Simulation summary

## gaseous ReO3(OtBu)
PBE0-D3(BJ) results
shortest Re-O distance (centre to ligand): 1.692 Å
longest Re-O distance (centre to ligand): 1.828 Å
intrinsic atomic orbital charge on the central Re: 2.09 e
Bader charge on the central Re: 2.95 e

## gaseous ReO(OMe)⁺, quartet, cation of: methoxooxorhenium
ωB97X-D3(BJ) results
shortest Re-O distance (center to ligand): 1.657 Å
longest Re-O distance (center to ligand): 1.792 Å
O-Re-O angle: 141 degrees